RuCoCu₂Al₂ in Fmm2
functional: DFT-HSE06
formation energy: -0.1 eV/atom

MnFeCo₂Pd₆ in P2₁/m
functional: DFT-PBEsol
magnetic moment: 1.3 μB/atom